DFT results

crystal, symmetry, case, theory, largest shift of a host atom [Å]
PoS, No. 1, "neutral Po vacancy (V_Po) (1-fold site), 24-atom simulation cell", PBEsol, 0.383
Mg2Au9Zn, P4/mmm, "neutral B interstitial, 24-atom cell", r²SCAN, 0.132
CoLaPoO6, No. 149, "neutral He at an interstitial site (He_i), 27-atom simulation cell", r²SCAN, 0.067
PtCoRh2La6, No. 146, "neutral H at an interstitial site (H_i), 30-atom simulation cell", r²SCAN, 0.133